Ta$_5$Mo (P$\bar{3}$m1, trigonal)
functional: DFT-r2SCAN
V/N: 17.6 A^3/atom

YSeO3F (P21/m)
functional: DFT-r2SCAN
V/N: 16.7 A^3/atom

Ta$_2$Nb (P$\bar{3}$m1, trigonal)
functional: PET-MAD-S 1.6 (machine-learned potential)
V/N: 18.2 A^3/atom

AcSbOSe$_2$ (P4/nmm, tetragonal)
functional: r2SCAN+D3(BJ)
V/N: 25.0 A^3/atom